{"compound": "tetragonal MoFe2GaN", "space_group": "P4/mmm", "method": "r²SCAN", "ε″ (interband, 3 eV)": 17, "ε″ (interband, 5 eV)": 9.8}
{"compound": "orthorhombic Ba2IrCu", "space_group": "Amm2", "method": "r²SCAN", "ε″ (interband, 3 eV)": 9.3, "ε″ (interband, 5 eV)": 5.1}
{"compound": "tetragonal LaRh2Zn4", "space_group": "P4_2/mnm", "method": "r²SCAN", "ε″ (interband, 3 eV)": 13, "ε″ (interband, 5 eV)": 7.4}
{"compound": "tetragonal BaRh2Sn2", "space_group": "P4/nmm", "method": "r²SCAN", "ε″ (interband, 3 eV)": 6.5, "ε″ (interband, 5 eV)": 5.9}
{"compound": "orthorhombic TiRh3Ga2", "space_group": "Cmmm", "method": "r²SCAN", "ε″ (interband, 3 eV)": 22, "ε″ (interband, 5 eV)": 9.4}
{"compound": "Ni5Cu5Zn2", "space_group": "C2/m", "method": "r²SCAN", "ε″ (interband, 3 eV)": 11, "ε″ (interband, 5 eV)": 8.7}
{"compound": "cubic Sr4ScTi3O12", "space_group": "Im-3m", "method": "r²SCAN", "ε″ (interband, 3 eV)": 0.09, "ε″ (interband, 5 eV)": 4.8}
{"compound": "cubic MgNi3B", "space_group": "Pm-3m", "method": "r²SCAN", "ε″ (interband, 3 eV)": 11, "ε″ (interband, 5 eV)": 4.4}
{"compound": "BaCu3", "space_group": "R-3m", "method": "r²SCAN", "ε″ (interband, 3 eV)": 6.3, "ε″ (interband, 5 eV)": 4.1}
{"compound": "rhombohedral Ni4Ga3", "space_group": "R-3", "method": "r²SCAN", "ε″ (interband, 0.5 eV)": 70, "ε″ (interband, 0.75 eV)": 28, "ε″ (interband, 1 eV)": 19, "ε″ (interband, 1.25 eV)": 15, "ε″ (interband, 1.5 eV)": 12, "ε″ (interband, 2 eV)": 10}
{"compound": "Ge3As2Te6", "space_group": "R3m", "method": "r2SCAN+rVV10", "ε″ (interband, 3 eV)": 11, "ε″ (interband, 5 eV)": 5.2}
{"compound": "hexagonal TmCuSn", "space_group": "P6_3/mmc", "method": "r²SCAN", "ε″ (interband, 0.5 eV)": 12, "ε″ (interband, 0.75 eV)": 31, "ε″ (interband, 1 eV)": 49, "ε″ (interband, 1.25 eV)": 25, "ε″ (interband, 1.5 eV)": 22, "ε″ (interband, 2 eV)": 16}
{"compound": "orthorhombic CaPtGeSi", "space_group": "Cmcm", "method": "r²SCAN", "ε″ (interband, 0.5 eV)": 42, "ε″ (interband, 0.75 eV)": 26, "ε″ (interband, 1 eV)": 21, "ε″ (interband, 1.25 eV)": 18, "ε″ (interband, 1.5 eV)": 12, "ε″ (interband, 2 eV)": 8.3}
{"compound": "tetragonal RhPt4Cu4", "space_group": "I4/mmm", "method": "r²SCAN", "ε″ (interband, 0.5 eV)": 142, "ε″ (interband, 0.75 eV)": 95, "ε″ (interband, 1 eV)": 61, "ε″ (interband, 1.25 eV)": 41, "ε″ (interband, 1.5 eV)": 29, "ε″ (interband, 2 eV)": 17}
{"compound": "rhombohedral CaPdPt2", "space_group": "R-3m", "method": "r²SCAN", "ε″ (interband, 3 eV)": 9.5, "ε″ (interband, 5 eV)": 5.0}
{"compound": "tetragonal TaRh5In4", "space_group": "P4/mmm", "method": "r²SCAN", "ε″ (interband, 3 eV)": 12, "ε″ (interband, 5 eV)": 9.3}